First-principles data

Calculations on Ir (Fm-3m) (under a constant hydrostatic tension of 2 GPa, in shear on (111) along [11-2], other stresses relaxed, stress and strain counted from the hydrostatic state) with PBEsol yield a τ_true at shear strain γ = 1.4% of 2.93 GPa, a τ_true at shear strain γ = 3.5% of 7.14 GPa, a τ_true at shear strain γ = 7% of 13.3 GPa and a τ_true at shear strain γ = 10.5% of 17.9 GPa.

With PBEsol, we obtain for CaF2 (Fm-3m) (fluorite-type structure, in shear on (001) along [100], other stresses relaxed) (remark: past the first instability in r2SCAN) a τ_true at shear strain γ = 24.5% of 7.70 GPa, a τ_true at shear strain γ = 28% of 8.55 GPa, a τ_true at shear strain γ = 31.5% of 9.25 GPa, a τ_true at shear strain γ = 35% of 9.75 GPa, a τ_true at shear strain γ = 38.5% of 10.0 GPa and a τ_true at shear strain γ = 42% of 10.0 GPa.

With PBEsol, we obtain for AlN (P6₃mc) (hexagonal wurtzite, shear plane (0001), shear direction [2-1-10], cell otherwise free to deform) a τ_true at shear strain γ = 21% of 16.9 GPa, a τ_true at shear strain γ = 24.5% of 17.5 GPa, a τ_true at shear strain γ = 28% of 17.2 GPa and a τ_true at shear strain γ = 31.5% of 15.7 GPa.

With PBEsol, we obtain for WSi₂ (I4/mmm) (C11b, [100](010) shear, all other σ_ij = 0) (remark: past the first instability in r2SCAN) a τ_true at shear strain γ = 17.5% of 31.1 GPa, a τ_true at shear strain γ = 21% of 34.4 GPa, a τ_true at shear strain γ = 24.5% of 36.5 GPa, a τ_true at shear strain γ = 28% of 37.1 GPa, a τ_true at shear strain γ = 29.8% of 36.6 GPa and a τ_true at shear strain γ = 31.5% of 9.95 GPa.